Task: estimate the harmonic transition-state theory on RPBE//rev-vdW-DF2 result for the reaction CoCp(CO)2* → CoCp(CO)* + CO* on Co/Si-terminated CoSi(100) precovered with 5.1 CH3 per nm² (A = 1.56 nm²) (remark: may be too fast, as any rise to the separated fragments isn't counted; the reactant is unbound in this method, so this means little).
Answer: lg(k_fwd/s⁻¹) at 200 °C 1.3, lg(k_fwd/s⁻¹) at 300 °C 3.4 and lg(k_fwd/s⁻¹) at 400 °C 4.9

Task: estimate the rev-vdW-DF2//r2SCAN+rVV10 result for the reaction AlCH3(g) + H* → AlH(CH3)* (insertion in a surface bond) at a surface Si atom on H-covered 4H-SiC(11-20) (1.07 nm² cell) (remark: not checked against measurements).
Answer: activation energy E_a measured from the adsorbed state 1.03 eV, ΔE‡ relative to separated reactants 0.60 eV, activation barrier for the reverse reaction 1.72 eV and effective activation barrier E_eff (maximum height of any state above any preceding state) 1.03 eV

Q: What does GGA-PBEsol give for the Σ51 (117)[1-10] symmetric tilt grain boundary in fcc Cu (tension normal to the boundary at 0 K, lateral lattice fixed, 48-site bicrystal, minimum width 2.5 Å, boundary spacing 12 Å, 450 eV cutoff) (remark: not checked against measurements; usually a few % past an instability)?
A: The highest normal stress reached in ideal tensile deformation is 18.7 GPa.

Q: What does ωB97M-V/C-PCM//B3LYP-D4 give for the aqueous cleavage of the Si-Si bond of Si(OH)3-Si(OH)3 (a cluster model of silicon) by HF (3 further explicit waters, etchant at 1 mol/L, associative path) (remark: this method missed its lab check)?
A: The Gibbs energy change ΔG for forming the prereaction complex from the separated reactants at 25 °C is 27.7 kJ/mol, the Gibbs free energy change at 25 °C from the separated reactants to transition state 1 (Si-F bond-forming step) is 60.9 kJ/mol, the Gibbs free energy at 25 °C of adduct intermediate Int1 referenced to the infinitely separated reactants is 48.7 kJ/mol, the G_rel of the second TS (Si–Si bond rupture, 25 °C, zero at the isolated reactants) is 83.9 kJ/mol, the ΔG(IM2) relative to isolated reactants (bond cleaved, new group on central atom, T = 25 °C) is 43.4 kJ/mol and the G(TS3, 2 H transfers) − ΣG(isolated reactants) at 25 °C is 57.4 kJ/mol.